Calculated properties

We ran rev-vdW-DF2 on AlI2(ads) → AlI(ads) + I(ads) on Al/Cu-terminated η2-CuAl(001) in the b < c < a axis setting and found that its stretched Al-I bond length in the TS geometry (bond breaking) is 3.35 Å, its imaginary frequency of the transition state (magnitude, rigid slab) is 17 cm⁻¹, its q_ads(TS), net Bader charge is -1.17 e and its ZPE(TS) − ZPE(reactant state) is -0.01 eV.